## reaction Ir(acac)(CO)2* + O* → Ir(CH3C(O)CC(CH3)O)(CO)2* + OH* on Ir(111) precovered with 5.0 O per nm², 1.61 nm² cell, acac: acetylacetonate
harmonic transition-state theory on r2SCAN+rVV10//rev-vdW-DF2 results
remark: the same calculation in rev-vdW-DF2 missed its lab check on clean surfaces' barriers; may be too fast, as any rise to the separated fragments isn't counted
log10 of the forward rate coefficient in s⁻¹ per surface site at 200 °C, for unit coverages of the reactants: -5.4
log10 of the forward rate coefficient in s⁻¹ per surface site at 300 °C, for unit coverages of the reactants: -2.4
log10 of the forward rate coefficient in s⁻¹ per surface site at 400 °C, for unit coverages of the reactants: -0.3

## scission of surface-bound CC(O)CHCO into surface-bound OCCHCO and a carbon adatom on Ru(101̄1)
harmonic transition-state theory on r2SCAN+rVV10//rev-vdW-DF2 results
remark: the same calculation in rev-vdW-DF2 missed its lab check on barriers
log10 of the forward rate constant in s⁻¹ at 200 °C: 3.8
log10 of the forward rate constant in s⁻¹ at 300 °C: 5.6
log10 of the forward rate constant in s⁻¹ at 400 °C: 6.9
log10(k_rev/s⁻¹) at 300 °C, per site at unit coverages: -3.0

## decomposition of adsorbed Mo(CO)₆ to adsorbed Mo(CO)₅ and adsorbed CO on the Mo(111) surface
harmonic transition-state theory on optB88-vdW//rev-vdW-DF2 results
remark: the same calculation in rev-vdW-DF2 missed its lab check on barriers
log10 of the forward rate constant in s⁻¹ at 200 °C: 12.0
log10 of the forward rate constant in s⁻¹ at 300 °C: 12.2
log10 of the forward rate constant in s⁻¹ at 400 °C: 12.2
log10(k_rev/s⁻¹) at 300 °C, per site at unit coverages: 3.6
log₁₀ of the surface reaction probability per collision from the gas phase at 300 °C: 0.0

## *SiF₃N(CH₃)₂ → *N(CH₃)₂ + *SiF₃ on the Si-terminated (112) facet of tetragonal-phase MoSi₂
harmonic transition-state theory on RPBE//rev-vdW-DF2 results
remark: the reactant is unbound in this method, so this means little
log10 of the forward rate constant in s⁻¹ at 200 °C: 3.7
log10 of the forward rate constant in s⁻¹ at 300 °C: 5.1
log10 of the forward rate constant in s⁻¹ at 400 °C: 6.1

## reaction of adsorbed Rh(CH₂CHCH₂)₃ with adsorbed O to give adsorbed Rh(CH₂CHCH₂)₂ and adsorbed CH₂CHCH₂O on Rh(111) pre-covered with 5.1 O atoms per nm², cell cross-section 1.57 nm^2
harmonic transition-state theory on optB88-vdW//rev-vdW-DF2 results
remark: the same calculation in rev-vdW-DF2 missed its lab check on clean surfaces' barriers; the barrier may be too high, as the path starts above the reactants' lowest state; the barrier may be too low, as DFT didn't follow the whole path; DFT didn't follow the whole path; may be too fast, as any rise to the separated fragments isn't counted
log10 of the forward rate coefficient in s⁻¹ per surface site at 200 °C, for unit coverages of the reactants: -8.5
log10 of the forward rate coefficient in s⁻¹ per surface site at 300 °C, for unit coverages of the reactants: -4.8
log10 of the forward rate coefficient in s⁻¹ per surface site at 400 °C, for unit coverages of the reactants: -2.2